{"compound": "adsorbate-free Ir(111)", "system": "surface Ir atom (bonded to 9 Ir, and to C of the adsorbate; 0.1 Å above the adsorbate-free surface's top heavy atom; one of 2 alike) beside intact adsorbed CF2, coverage 0.98 per nm²", "method": "r²SCAN+rVV10", "lower end of the Ir–Ir bond-length range [Å]": 2.70, "maximum Ir–Ir bond length [Å]": 2.79, "substrate–adsorbate bond distance d(Ir–C) [Å]": 2.06}